Computed values

amorphous Ga₀.₁₇Ge₀.₁₆Se₀.₆₇ | r2SCAN (remark: a learned potential made the glass) | static k value: 9.05
amorphous Ta₀.₆₄Zr₀.₃₆O₂.₃₂ | r2SCAN with HSE06's shift (remark: a learned potential made the glass) | calculated band gap energy by the Tauc method: 4.74 eV | refractive index at 633 nm: 2.146
amorphous Si78P12Y10 oxide | r2SCAN with HSE06's shift (remark: a learned potential made the glass) | calculated band gap energy by the Tauc method: 7.04 eV | refractive index at 633 nm: 1.537
amorphous Hf₀.₆₂Zr₀.₃₈Ox | r2SCAN (remark: a learned potential made the glass) | static k value: 19.8